First-principles data

rev-vdW-DF2 run on Si(100)-(2×1), with one NH2 and one H on each dimer, and every NH2 on the same side of the row, band of the antisymmetric N-H stretch of NH2 bonded to Si (4 modes per cell) at the reacting site before the step N-H* + HfCl4 → N-HfCl3* + HCl, 1.2 nm² cell finished: average length of the stretching bonds = 1.024 Å